We ran PW6B95-D3(BJ)//ωB97X-D3(BJ) on the vapor-phase conversion of WH3(O)Cl and SiH4 into WH4(O) and SiH3Cl by exchange of ligands (remark: not checked against measurements; the saddle lies below the separated products) and found that its enthalpic barrier at 298 K from infinitely separated reactants along the singlet reaction path is 64.7 kJ/mol.

We ran PW6B95-D3(BJ)//ωB97X-D3(BJ) on the vapor-phase conversion of TaH3Cl2 and SiH4 into TaH4Cl and SiH3Cl by exchange of ligands (remark: not checked against measurements; the saddle lies below the separated products) and found that its enthalpic barrier at 298 K from infinitely separated reactants along the singlet reaction path is 66.0 kJ/mol.

When the gas-phase proton-transfer reaction SiH2IOCH3 + CH3OH → SiH2(OCH3)2 + HI is calculated with PW6B95-D3(BJ)//ωB97X-D3(BJ) (remark: the same calculation in ωB97M-V missed its lab check on activation energies), the enthalpic barrier at 298 K from infinitely separated reactants along the singlet reaction path is 35.1 kJ/mol.

We ran CCSD(T)//ωB97X-D3(BJ) on the gas-phase protolysis Ta(CH3)3Cl2 + HBr → Ta(CH3)3BrCl + HCl (remark: the same calculation in ωB97M-V missed its lab check on activation energies; its basis overbinds saddles with such heavy atoms, so the barrier is probably too low) and found that its enthalpic barrier at 298 K from infinitely separated reactants along the singlet reaction path is 46.3 kJ/mol.

When the gas-phase silylation Zr(N(CH3)2)4 + Si2H6 → Zr(N(CH3)2)3(SiH3) + SiH3N(CH3)2 is calculated with r2SCAN-D4//ωB97X-D3(BJ) (remark: not checked against measurements), the enthalpic barrier at 298 K from infinitely separated reactants along the singlet reaction path is 45.6 kJ/mol.

When the gas-phase abstraction Si(OCH3)4 + CH3 → Si(OCH2)(OCH3)3 + CH4 is calculated with PW6B95-D3(BJ)//ωB97X-D3(BJ) (remark: the same calculation in ωB97M-V missed its lab check on activation energies), the enthalpy of the doublet transition state relative to the separated reactants at 298 K is 32.6 kJ/mol.

We ran r2SCAN-D4//ωB97X-D3(BJ) on the bimolecular oxidative-addition reaction between IrCl3(g) and CH3CH2I(g) producing Ir(C2H5)Cl3I(g) (remark: the same calculation in ωB97M-V missed its lab check on activation energies; part of the path wasn't followed, so the barrier may be higher; strong spin-orbit coupling is left out; backside and radical paths weren't searched) and found that its enthalpic barrier at 298 K from infinitely separated reactants along the singlet reaction path is -39.5 kJ/mol.

When the gas-phase proton-transfer reaction TaCl2F3 + HCl → TaCl3F2 + HF is calculated with PBE0-D3(BJ)//ωB97X-D3(BJ) (remark: the same calculation in ωB97M-V missed its lab check on activation energies; the saddle lies below the separated products), the enthalpic barrier at 298 K from infinitely separated reactants along the singlet reaction path is 13.6 kJ/mol.

When the gas-phase proton-transfer reaction Sn(CH3)3(OH) + H2O → Sn(CH3)2(OH)2 + CH4 is calculated with ωB97M-V//ωB97X-D3(BJ) (remark: this method missed its lab check on activation energies), the enthalpic barrier at 298 K from infinitely separated reactants along the singlet reaction path is 123.1 kJ/mol.

When the gas-phase protolysis TaHCp2(OH)2 + H2O → TaCp2(OH)3 + H2 is calculated with r2SCAN-D4//ωB97X-D3(BJ) (remark: the same calculation in ωB97M-V missed its lab check on activation energies), the enthalpic barrier at 298 K from infinitely separated reactants along the singlet reaction path is 45.4 kJ/mol.

When the abstraction reaction Nb(CH3)3Cl2 + H → Nb(CH2)(CH3)2Cl2 + H2 in the gas phase is calculated with ωB97M-V//ωB97X-D3(BJ) (remark: this method missed its lab check on activation energies), the enthalpy of the doublet transition state relative to the separated reactants at 298 K is 25.6 kJ/mol.

When the protolytic cleavage of a ligand from MoF5 by CH3CH(CH3)OH yielding Mo(CH3CH(CH3)O)F4 and HF in the gas phase is calculated with PBE0-D3(BJ)//ωB97X-D3(BJ) (remark: the same calculation in ωB97M-V missed its lab check on activation energies), the enthalpy of the doublet transition state relative to the separated reactants at 298 K is -31.9 kJ/mol.

When the vapor-phase conversion of RhF6 and TiCl4 into RhClF5 and TiCl3F by exchange of ligands is calculated with PW6B95-D3(BJ)//ωB97X-D3(BJ) (remark: not checked against measurements; the saddle lies below the separated products), the ΔH‡ for the quartet channel at T = 298 K referenced to the isolated reactants is -69.1 kJ/mol.

We ran PW6B95-D3(BJ)//ωB97X-D3(BJ) on the bimolecular oxidative-addition reaction between CoCl2(g) and CH4(g) producing CoH(CH3)Cl2(g) (remark: the same calculation in ωB97M-V missed its lab check on activation energies) and found that its enthalpy of the doublet transition state relative to the separated reactants at 298 K is 225.2 kJ/mol.

We ran CCSD(T)//ωB97X-D3(BJ) on the gas-phase insertion reaction of SiCl2 with Nb(CH3)3Cl2 giving Nb(SiCl2CH3)(CH3)2Cl2 (remark: the same calculation in ωB97M-V missed its lab check on activation energies; a lower saddle may exist; its basis overbinds saddles with such heavy atoms, so the barrier is probably too low) and found that its enthalpic barrier at 298 K from infinitely separated reactants along the singlet reaction path is 12.0 kJ/mol.

We ran CCSD(T)//ωB97X-D3(BJ) on the abstraction reaction SiCl(CH3)3 + Cl → SiCl(CH2)(CH3)2 + HCl in the gas phase (remark: the same calculation in ωB97M-V missed its lab check on activation energies) and found that its enthalpy of the doublet transition state relative to the separated reactants at 298 K is -2.8 kJ/mol.

We ran CCSD(T)//ωB97X-D3(BJ) on the gas-phase proton-transfer reaction HfF4 + PH3 → Hf(PH2)F3 + HF (remark: the same calculation in ωB97M-V missed its lab check on activation energies; the saddle lies below the separated products; its basis overbinds saddles with such heavy atoms, so the barrier is probably too low) and found that its enthalpic barrier at 298 K from infinitely separated reactants along the singlet reaction path is 140.2 kJ/mol.

We ran r2SCAN-D4//ωB97X-D3(BJ) on the gas-phase ligand exchange SiHF3 + SiH4 → SiH2F2 + SiH3F (remark: not checked against measurements) and found that its enthalpic barrier at 298 K from infinitely separated reactants along the singlet reaction path is 167.5 kJ/mol.

We ran r2SCAN-D4//ωB97X-D3(BJ) on the gas-phase protolysis TaCp(CO)4 + N2H4 → Ta(NH2NH)(CO)4 + CpH (remark: the same calculation in ωB97M-V missed its lab check on activation energies; the saddle lies below the separated products) and found that its enthalpic barrier at 298 K from infinitely separated reactants along the singlet reaction path is 92.3 kJ/mol.

We ran r2SCAN-D4//ωB97X-D3(BJ) on the gas-phase proton-transfer reaction Ga(CH3)2(OH) + H2O → Ga(CH3)(OH)2 + CH4 (remark: the same calculation in ωB97M-V missed its lab check on activation energies) and found that its enthalpic barrier at 298 K from infinitely separated reactants along the singlet reaction path is 34.7 kJ/mol.

We ran PBE0-D3(BJ)//ωB97X-D3(BJ) on the gas-phase proton-transfer reaction SiBr2(NH2)2 + NH3 → SiBr(NH2)3 + HBr (remark: the same calculation in ωB97M-V missed its lab check on activation energies; the saddle lies below the separated products; a lower saddle may exist) and found that its enthalpic barrier at 298 K from infinitely separated reactants along the singlet reaction path is -12.0 kJ/mol.

We ran PW6B95-D3(BJ)//ωB97X-D3(BJ) on the bimolecular oxidative-addition reaction between MoBr4(g) and H2O(g) producing MoH(OH)Br4(g) (remark: the same calculation in ωB97M-V missed its lab check on activation energies; a lower saddle may exist) and found that its enthalpic barrier at 298 K from infinitely separated reactants along the singlet reaction path is 202.1 kJ/mol.

When the abstraction reaction Ga(C2H5)3 + O → Ga(C2H4)(C2H5)2 + OH in the gas phase is calculated with PW6B95-D3(BJ)//ωB97X-D3(BJ) (remark: the same calculation in ωB97M-V missed its lab check on activation energies; the saddle lies below the separated products), the activation enthalpy at 298 K relative to the separated reactants on the triplet surface is -116.0 kJ/mol.

When the gas-phase proton-transfer reaction WO2ClI + HI → WO2I2 + HCl is calculated with CCSD(T)//ωB97X-D3(BJ) (remark: the same calculation in ωB97M-V missed its lab check on activation energies; its basis overbinds saddles with such heavy atoms, so the barrier is probably too low), the enthalpic barrier at 298 K from infinitely separated reactants along the singlet reaction path is 54.4 kJ/mol.

When the gas-phase proton-transfer reaction SiCl4 + PH3 → PH2SiCl3 + HCl is calculated with PBE0-D3(BJ)//ωB97X-D3(BJ) (remark: the same calculation in ωB97M-V missed its lab check on activation energies), the enthalpic barrier at 298 K from infinitely separated reactants along the singlet reaction path is 153.1 kJ/mol.

When the gas-phase reaction Cu(dmap)2 + OH → Cu(CH3N(CH3)CHCH(CH3)O)(dmap) + H2O (dmap: 1-dimethylamino-2-propoxide) is calculated with PW6B95-D3(BJ)//ωB97X-D3(BJ) (remark: the same calculation in ωB97M-V missed its lab check on activation energies; spin-contaminated), the enthalpic barrier at 298 K from infinitely separated reactants along the singlet reaction path is -25.9 kJ/mol.

When the gas-phase reaction of the precursor Rh(hfac)(CO)2 with the co-reactant HI, giving RhH(hfac)I(CO)2 by oxidative addition (hfac: hexafluoroacetylacetonate) is calculated with ωB97M-V//ωB97X-D3(BJ) (remark: this method missed its lab check on activation energies), the enthalpic barrier at 298 K from infinitely separated reactants along the singlet reaction path is 41.7 kJ/mol.

When the gas-phase protolysis Ti(N(CH3)2)2Cl2 + HI → Ti(N(CH3)2)Cl2I + HN(CH3)2 is calculated with PBE0-D3(BJ)//ωB97X-D3(BJ) (remark: the same calculation in ωB97M-V missed its lab check on activation energies), the enthalpic barrier at 298 K from infinitely separated reactants along the singlet reaction path is -26.4 kJ/mol.

We ran ωB97M-V//ωB97X-D3(BJ) on the vapor-phase exchange reaction of IrCl(CO)3 with SiH3N(CH3)2 yielding Ir(N(CH3)2)(CO)3 and SiH3Cl (remark: not checked against measurements; the saddle lies below the separated products) and found that its enthalpic barrier at 298 K from infinitely separated reactants along the singlet reaction path is 44.2 kJ/mol.

When the gas-phase protolysis AlH(CH3)2 + CH3CH(CH3)OH → AlH(CH3CH(CH3)O)(CH3) + CH4 is calculated with ωB97M-V//ωB97X-D3(BJ) (remark: this method missed its lab check on activation energies), the enthalpic barrier at 298 K from infinitely separated reactants along the singlet reaction path is -24.4 kJ/mol.

When the gas-phase ligand exchange SiBr2(CH3)2 + Al(CH3)3 → SiBr(CH3)3 + Al(CH3)2Br is calculated with ωB97M-V//ωB97X-D3(BJ) (remark: not checked against measurements), the enthalpic barrier at 298 K from infinitely separated reactants along the singlet reaction path is 84.1 kJ/mol.

When the gas-phase protolysis Ni(CH2CHCH2)Cp + (CH3)2NNH2 → Ni(CH3N(CH3)NH)Cp + CH3CHCH2 is calculated with PW6B95-D3(BJ)//ωB97X-D3(BJ) (remark: the same calculation in ωB97M-V missed its lab check on activation energies), the enthalpic barrier at 298 K from infinitely separated reactants along the singlet reaction path is 75.9 kJ/mol.